Computed values

Q: What does r2SCAN ΔSCF on r2SCAN+rVV10 geometries give for a surface Ir atom (bonded to 9 Ir, and to O of the adsorbate; 0.1 Å above the adsorbate-free surface's top heavy atom) beside the adsorbed product of the step AlMe2(OiPr) → AlMe(OiPr)* + Me* on bare Ir(111) (coverage 0.98 per nm²) (remark: its lab check passed, but had no case like this; the product may have lower forms)?
A: The core-level Ir 4f7/2 binding energy (from the Fermi level, calibrated to one measured line) is 60.75 eV, the core-level Ir 4f7/2 binding-energy shift (relative to the substrate's own line) is -0.06 eV, the initial-state part of the Ir 4f7/2 shift (relative to the substrate's own line) is -0.10 eV and the final-state (screening) part of the Ir 4f7/2 shift (relative to the substrate's own line) is 0.04 eV.

Q: What does PBEsol ΔSCF on r2SCAN+rVV10 geometries give for an Ir atom (in C6H8Ir; bonded to 4 C, and to O of the surface) of the adsorbed product of the step O-H* + Ir(MeCp)(chd) → O-Ir(chd)* + MeCpH (chd = 1,3-cyclohexadiene) on α-cristobalite SiO2(101) with 4.9 single silanols per nm² (coverage 0.61 per nm²) (remark: its lab check passed, but had no case like this; its calibration, in a metal, may not carry over; the product may have lower forms; less sure for a transition metal in a compound)?
A: The core-level Ir 4f7/2 binding energy (from the vacuum level of the adsorbate-free surface, calibrated to one measured line) is 67.04 eV.